Calculated properties

Formula	Symmetry	Case	Method	Result	experiment
sodium thiocyanate	Pnma, orthorhombic	-	the RPA on formation and cohesion (on r2SCAN's orbitals)	cohesive energy in the random-phase approximation 4.36 eV atom⁻¹; formation energy from exact exchange plus RPA correlation (EXX+RPA) -0.45 eV atom⁻¹	formation enthalpy -171 kJ/mol, or -0.443 eV/atom
ZrTa2C3	P-3m1, trigonal	-	DFT (r2SCAN)	enthalpy of formation -0.83 eV atom⁻¹	-
Mn3Co4Si	I4/mmm	-	DFT (r2SCAN)	enthalpy of formation -0.30 eV atom⁻¹	-
Co2N	Pnnm	(121) surface	DFT (r2SCAN)	specific surface energy 1.36 J/m²	-